First-principles data

r²SCAN gives a vacancy of Mg next to interstitial H in MgO in Fm-3m (charge -1) (remark: such values missed their lab check) an initial-state O 1s binding-energy shift from the perfect crystal (one atom 1.5 Å from the defect's centre) of 1.50 eV, an initial-state O 1s binding-energy shift from the perfect crystal (mean over 4 atoms 2.3 Å from the defect's centre) of -1.05 eV and an initial-state O 1s binding-energy shift from the perfect crystal (one atom 2.7 Å from the defect's centre) of -1.22 eV.

r²SCAN predicts that a Mg–Si defect pair (MgZn–SiGa) in monoclinic ZnGaInO4 in P2/m (row-ordered Ga/Zn, charge state +1) (remark: such values missed their lab check) has an initial-state O 1s binding-energy shift from the perfect crystal (one atom 0.8 Å from the defect's centre) of 0.29 eV, an initial-state O 1s binding-energy shift from the perfect crystal (one atom 2.3 Å from the defect's centre) of 0.69 eV, an initial-state O 1s binding-energy shift from the perfect crystal (one atom 2.4 Å from the defect's centre) of 0.67 eV, an initial-state O 1s binding-energy shift from the perfect crystal (one atom 2.5 Å from the defect's centre) of 0.04 eV, an initial-state O 1s binding-energy shift from the perfect crystal (one atom 2.6 Å from the defect's centre) of 0.04 eV and an initial-state O 1s binding-energy shift from the perfect crystal (one atom 2.8 Å from the defect's centre) of 0.52 eV.

r²SCAN predicts that a F–N defect pair (FO–NO) in monoclinic ZrHfO4 in Pc (polar orthorhombic phase, alternating Hf/Zr (001) layers, charge state 0, at the O site coordinated by 2 Zr (2.04–2.16 Å) and 1 Hf (2.13 Å) and the O site coordinated by 2 Hf (2.12–2.24 Å) and 2 Zr (2.15–2.26 Å)) (remark: such values missed their lab check) has an initial-state O 1s binding-energy shift from the perfect crystal (one atom 2.4 Å from the defect's centre) of 0.00 eV, an initial-state O 1s binding-energy shift from the perfect crystal (mean over 2 atoms 2.7 Å from the defect's centre) of -0.01 eV, an initial-state O 1s binding-energy shift from the perfect crystal (one atom 2.9 Å from the defect's centre) of -0.04 eV, an initial-state O 1s binding-energy shift from the perfect crystal (one atom 3.1 Å from the defect's centre, the lower in value of 2 sorts there) of -0.01 eV, an initial-state O 1s binding-energy shift from the perfect crystal (one atom 3.1 Å from the defect's centre, the higher in value of 2 sorts there) of 0.07 eV and an initial-state O 1s binding-energy shift from the perfect crystal (one atom 3.2 Å from the defect's centre) of 0.01 eV.

r²SCAN gives a Zr–H defect pair (Zr_Si–H_i) in low quartz (SiO2) (charge state -1) (remark: such values missed their lab check) an initial-state O 1s binding-energy shift from the perfect crystal (one atom 3.0 Å from the defect's centre) of -1.20 eV, an initial-state O 1s binding-energy shift from the perfect crystal (one atom 3.2 Å from the defect's centre) of -0.77 eV, an initial-state O 1s binding-energy shift from the perfect crystal (one atom 3.6 Å from the defect's centre) of -0.78 eV and an initial-state O 1s binding-energy shift from the perfect crystal (one atom 3.7 Å from the defect's centre) of -1.80 eV.

r²SCAN predicts that a Cl–F defect pair (Cl_O–F_i) in monoclinic ZrO2 (net charge 0, at the O lattice position having 3 Zr atoms 2.05 to 2.16 Å away) (remark: such values missed their lab check) has an initial-state O 1s binding-energy shift from the perfect crystal (one atom 2.4 Å from the defect's centre) of 0.00 eV, an initial-state O 1s binding-energy shift from the perfect crystal (one atom 2.7 Å from the defect's centre) of 0.16 eV, an initial-state O 1s binding-energy shift from the perfect crystal (one atom 2.8 Å from the defect's centre) of 0.06 eV, an initial-state O 1s binding-energy shift from the perfect crystal (one atom 3.0 Å from the defect's centre) of -0.21 eV, an initial-state O 1s binding-energy shift from the perfect crystal (one atom 3.1 Å from the defect's centre, the lower in value of 2 sorts there) of -0.15 eV and an initial-state O 1s binding-energy shift from the perfect crystal (one atom 3.1 Å from the defect's centre, the higher in value of 2 sorts there) of -0.09 eV.

r²SCAN predicts that the F interstitial (F_i) in baddeleyite-type HfO2 (charge state -1) (remark: such values missed their lab check) has an initial-state O 1s binding-energy shift from the perfect crystal (one atom 2.3 Å from the defect's centre, the lower in value of 2 sorts there) of -0.59 eV, an initial-state O 1s binding-energy shift from the perfect crystal (one atom 2.3 Å from the defect's centre, the higher in value of 2 sorts there) of -0.44 eV, an initial-state O 1s binding-energy shift from the perfect crystal (mean over 2 atoms 2.4 Å from the defect's centre) of -0.34 eV, an initial-state O 1s binding-energy shift from the perfect crystal (one atom 2.5 Å from the defect's centre) of -0.37 eV, an initial-state O 1s binding-energy shift from the perfect crystal (one atom 2.6 Å from the defect's centre) of -0.15 eV and an initial-state O 1s binding-energy shift from the perfect crystal (one atom 2.8 Å from the defect's centre) of -0.22 eV.

r²SCAN predicts that a C–H defect pair (C_Al–H_i) in alpha-Al2O3 in R-3c (charge state +2) (remark: such values missed their lab check) has an initial-state O 1s binding-energy shift from the perfect crystal (mean over 2 atoms 6.1 Å from the defect's centre) of 1.06 eV.

r²SCAN gives Sn on In's site next to interstitial O in bixbyite In2O3 in Ia-3 (charge +1, on the In site with 6 O at 2.13 to 2.23 Å) (remark: such values missed their lab check) an initial-state O 1s binding-energy shift from the perfect crystal (one atom 3.0 Å from the defect's centre) of 0.91 eV, an initial-state O 1s binding-energy shift from the perfect crystal (one atom 3.4 Å from the defect's centre) of 0.19 eV, an initial-state O 1s binding-energy shift from the perfect crystal (one atom 3.7 Å from the defect's centre, the lower in value of 2 sorts there) of 0.20 eV and an initial-state O 1s binding-energy shift from the perfect crystal (one atom 3.7 Å from the defect's centre, the higher in value of 2 sorts there) of 0.30 eV.

r²SCAN predicts that N on O's site next to a vacancy of O in β-Ga2O3 in C2/m (charge -1, on the O site with 3 Ga at 1.84 to 1.94 Å and the O site with 4 Ga at 1.87 to 2.07 Å) (remark: such values missed their lab check) has an initial-state O 1s binding-energy shift from the perfect crystal (one atom 3.8 Å from the defect's centre, the 3rd highest in value of 3 sorts there) of -0.60 eV, an initial-state O 1s binding-energy shift from the perfect crystal (one atom 3.8 Å from the defect's centre, the 2nd highest in value of 3 sorts there) of -0.53 eV, an initial-state O 1s binding-energy shift from the perfect crystal (mean over 2 atoms 3.8 Å from the defect's centre, the highest in value of 3 sorts there) of -0.38 eV, an initial-state O 1s binding-energy shift from the perfect crystal (one atom 3.9 Å from the defect's centre) of -0.50 eV, an initial-state O 1s binding-energy shift from the perfect crystal (one atom 4.3 Å from the defect's centre) of -0.35 eV and an initial-state O 1s binding-energy shift from the perfect crystal (one atom 4.4 Å from the defect's centre) of -0.49 eV.